Simulation summary

- orthorhombic WPt2 [Cmcm, no. 63]: HSE03 calculated energy gap 0.00 eV
- orthorhombic VFe2Pd6 [Fmmm, no. 69]: MS0 (remark: doubtful) electronic DOS in a window of about ±0.2 eV centered on the Fermi energy 0.586 states/eV per atom, spin polarization P close to the Fermi level -45.44 %, maximum site-projected spin moment 3.326 μ_B
- orthorhombic La2PdAs (001) [Cmcm, no. 63], 6.5 Å thick film: DFT (r2SCAN) surface energy 1.13 J m⁻²
- LaSc2In3 [P4/mmm]: optB88-vdW electronic DOS in a window of about ±0.2 eV centered on the Fermi energy 0.638 states/eV per atom